* Mg2Pt (I4/mcm): PBEsol with spin–orbit coupling ρa(300 K) 8.3 μΩ·cm, c-axis resistivity at 300 K 13 μΩ·cm
* Bi4Te3Se3 (R3m), at 300 K: r2SCAN+rVV10 phononic part of the thermal conductivity 1.6 W/mK, monoisotopic lattice thermal conductivity 1.6 W/mK, lattice contribution to the thermal conductivity with 100 nm grains 1.1 W/mK, lattice contribution to the thermal diffusivity 1.2 mm²/s, CV per unit volume 1.27 MJ/(m³ K), heat-capacity-weighted anharmonic linewidth-to-frequency ratio in percent 3.3
* Sr5Bi3F (I4/mcm): HSE06 with spin–orbit coupling S (undoped, τ ∝ 1/DOS, 300 K) -61 μV/K, S (undoped, τ ∝ 1/DOS, 600 K) -37 μV/K, S (undoped, τ ∝ 1/DOS, 900 K) -24 μV/K
* AlGeSe (R-3m): r2SCAN+rVV10 rms vibrational amplitude of aluminum in the c direction at 298 K 0.114 Å, u_rms,⊥c(Al, 298 K) 0.106 Å, rms vibrational amplitude of germanium in the c direction at 298 K 0.108 Å, u_rms,⊥c(Ge, 298 K) 0.108 Å, rms vibrational amplitude of selenium in the c direction at 298 K 0.122 Å, u_rms,⊥c(Se, 298 K) 0.099 Å
* Ag2InAlO4 (P-3m1), valence-band holes: HSE06 with spin–orbit coupling S at carrier concentration 1e+18 cm⁻³ and T = 900 K 853 μV/K, S at carrier concentration 1e+19 cm⁻³ and T = 900 K 654 μV/K, S at carrier concentration 1e+20 cm⁻³ and T = 900 K 456 μV/K, S at carrier concentration 1e+21 cm⁻³ and T = 900 K 256 μV/K
* K2Mn3V2O8(CO3) (P63/m): r2SCAN+U rms vibrational amplitude of carbon in the c direction at 298 K 0.095 Å, u_rms,⊥c(C, 298 K) 0.087 Å, rms vibrational amplitude of oxygen in the c direction at 298 K 0.109 Å, u_rms,⊥c(O, 298 K) 0.103 Å
* barium indate (P4/mmm), negative charge carriers (e⁻): r2SCAN with spin–orbit coupling (remark: The undoped crystal's own electrons and holes change the coefficient by 10 μV/K or more up to 10¹⁸ per cm³ at 900 K, and the second set's often at heavier doping and lower temperature too. Those values hang on the gap, and on giving electrons and holes the same relaxation time. r2SCAN usually makes a gap too narrow. HSE06 gives these bands a gap of 1.45 eV) S at carrier concentration 1e+18 cm⁻³ and T = 300 K -305 μV/K, S at carrier concentration 1e+19 cm⁻³ and T = 300 K -129 μV/K, S at carrier concentration 1e+20 cm⁻³ and T = 300 K -35 μV/K
* Cs2Sr2BiSb (P4mm): r2SCAN+rVV10 average vibrational frequency of the cesium atoms 42 cm^-1, average vibrational frequency of the strontium atoms 105 cm^-1, average vibrational frequency of the bismuth atoms 61 cm^-1, average vibrational frequency of the antimony atoms 83 cm^-1